Li2Ir in P6/mmm | G0W0@r2SCAN | excited-electron lifetime at 2 eV from one-shot GW 7.8 fs | hot-electron inelastic mean free path at 2 eV calculated with G0W0 5.2 nm | hot-electron inelastic mean free path at 5 eV calculated with G0W0 1.9 nm | G0W0 hole lifetime at 2 eV 4.3 fs | hole IMFP at 2 eV (G0W0) 1.9 nm
AsP in Fm-3m | G0W0@r2SCAN | excited-electron lifetime at 2 eV from one-shot GW 13.6 fs | hot-electron inelastic mean free path at 2 eV calculated with G0W0 22.8 nm | hot-electron inelastic mean free path at 5 eV calculated with G0W0 4.4 nm | G0W0 hole lifetime at 2 eV 12.2 fs | hole IMFP at 2 eV (G0W0) 17.2 nm
Sr2CaGa8 in Immm, start: r²SCAN | G0W0@r2SCAN | excited-electron lifetime at 2 eV from one-shot GW 9.2 fs | hot-electron inelastic mean free path at 2 eV calculated with G0W0 4.9 nm | G0W0 hole lifetime at 2 eV 4.3 fs | hole IMFP at 2 eV (G0W0) 2.1 nm | hot-electron inelastic mean free path at 5 eV calculated with G0W0 1.0 nm
As₂Ge₂Pb in No. 166 | G0W0@r2SCAN | excited-electron lifetime at 2 eV from one-shot GW 11.8 fs | hot-electron inelastic mean free path at 2 eV calculated with G0W0 13.0 nm | hot-electron inelastic mean free path at 5 eV calculated with G0W0 2.4 nm | G0W0 hole lifetime at 2 eV 9.8 fs | hole IMFP at 2 eV (G0W0) 7.8 nm
Mg₂NPb in No. 166 | G0W0@r2SCAN | excited-electron lifetime at 2 eV from one-shot GW 9.2 fs | hot-electron inelastic mean free path at 2 eV calculated with G0W0 13.5 nm | hot-electron inelastic mean free path at 5 eV calculated with G0W0 2.2 nm | G0W0 hole lifetime at 2 eV 4.9 fs | hole IMFP at 2 eV (G0W0) 2.4 nm
As₂HgSn₂ in No. 166 | G0W0@r2SCAN | excited-electron lifetime at 2 eV from one-shot GW 11.3 fs | hot-electron inelastic mean free path at 2 eV calculated with G0W0 9.2 nm | hot-electron inelastic mean free path at 5 eV calculated with G0W0 2.1 nm | G0W0 hole lifetime at 2 eV 5.1 fs | hole IMFP at 2 eV (G0W0) 4.4 nm
Sn4As in R-3m, start: r²SCAN | G0W0@r2SCAN | excited-electron lifetime at 2 eV from one-shot GW 9.6 fs | hot-electron inelastic mean free path at 2 eV calculated with G0W0 14.3 nm | G0W0 hole lifetime at 2 eV 7.5 fs | hole IMFP at 2 eV (G0W0) 6.9 nm | hot-electron inelastic mean free path at 5 eV calculated with G0W0 2.8 nm
SnY in No. 63 | G0W0@r2SCAN | excited-electron lifetime at 2 eV from one-shot GW 7.0 fs | hot-electron inelastic mean free path at 2 eV calculated with G0W0 3.4 nm | hot-electron inelastic mean free path at 5 eV calculated with G0W0 0.7 nm | G0W0 hole lifetime at 2 eV 6.7 fs | hole IMFP at 2 eV (G0W0) 2.1 nm
ITe₃Zr₅ in No. 8, start: r²SCAN | G0W0@r2SCAN | excited-electron lifetime at 2 eV from one-shot GW 6.3 fs | hot-electron inelastic mean free path at 2 eV calculated with G0W0 1.7 nm | G0W0 hole lifetime at 2 eV 3.8 fs | hole IMFP at 2 eV (G0W0) 0.8 nm | hot-electron inelastic mean free path at 5 eV calculated with G0W0 0.4 nm
CLu₅N₄ in No. 139, start: r²SCAN | G0W0@r2SCAN | excited-electron lifetime at 2 eV from one-shot GW 9.0 fs | hot-electron inelastic mean free path at 2 eV calculated with G0W0 7.9 nm | G0W0 hole lifetime at 2 eV 3.9 fs | hole IMFP at 2 eV (G0W0) 1.0 nm | hot-electron inelastic mean free path at 5 eV calculated with G0W0 3.1 nm
MoNbSi₆Ta in No. 3, start: r²SCAN | G0W0@r2SCAN | excited-electron lifetime at 2 eV from one-shot GW 13.8 fs | hot-electron inelastic mean free path at 2 eV calculated with G0W0 4.1 nm | G0W0 hole lifetime at 2 eV 11.9 fs | hole IMFP at 2 eV (G0W0) 3.4 nm | hot-electron inelastic mean free path at 5 eV calculated with G0W0 1.3 nm
N₃TiW in No. 44 | G0W0@r2SCAN | excited-electron lifetime at 2 eV from one-shot GW 4.0 fs | hot-electron inelastic mean free path at 2 eV calculated with G0W0 1.0 nm | hot-electron inelastic mean free path at 5 eV calculated with G0W0 0.4 nm | G0W0 hole lifetime at 2 eV 12.1 fs | hole IMFP at 2 eV (G0W0) 3.4 nm